Mg13ZnGe14Sb27P (P1) / HSEsol / cell volume per atom 30.0 Å^3/atom